A freestanding sheet of CdI2-type iron(II) bromide (layer count 4) was studied in rev-vdW-DF2, where its density of states within about 0.2 eV of the Fermi energy equals 0.940 states/eV per atom, its spin polarisation of the electronic states near the Fermi level equals -100 % and its largest atomic spin magnetic moment equals 3.452 μB.
tetragonal FeCoNi (110) (space group I4mm) (3.5 Å thick film) was studied in GGA-PBEsol, where its vacuum work function equals 4.66 eV.
orthorhombic TiCoSi (001) (space group Pnma) (13.8 Å thick film) was studied in GGA-PBE, where its average nearest-neighbor distance ⟨dNN⟩ equals 2.369 angstrom, its z_max − z_min of the slab's atomic positions equals 12.43 angstrom and its shortest interatomic contact equals 2.238 angstrom.
Al2NP (space group P3m1) was studied in GGA-PBE (remark: without LO-TO splitting), where its highest phonon wavenumber at q = 0 (without LO–TO splitting) equals 627 cm^-1.
triclinic Se2S7 (space group P1) was studied in PBE+D3(BJ) (remark: doubtful: the cell and its end members may not have kept one structure), where its alloy formation energy referenced to the P3121 phases of selenium and sulfur equals 18.29 meV/atom.
Within GGA-PBEsol, a (001) slab of potassium chloride (roughly 12 Å in thickness, outermost K sites occupied by Na) is found to have an E_vac − E_VBM of 6.78 eV.
Within r²SCAN+D3(BJ), trigonal WMo3S3Se5 (space group P3m1) is found to have an a-axis length of 3.250 angstrom and a c-axis length of 25.53 angstrom.
Within HSE, trigonal SnGe2SeTe2 (11-20) (space group P3m1) (4.2 Å thick film) is found to have an E_vac − E_VBM of 5.12 eV.